Calculated properties

crystal; space group; system; theory; result; experiment
CsMgAlP2; #12; -; DFT-HSE06; calculated minimum direct energy gap 2.383 eV; -
beta-Ga2Se3; -; -0.5% uniaxial strain along [010]; DFT-HSE06; "calculated minimum direct energy gap 2.116 eV; ΔE vs. the undeformed cell 0.130 meV per atom; tension-positive uniaxial stress -0.225 GPa"; unstrained Ga2Se3 (β, Cc): band gap 1.98 eV (300 K, electrical)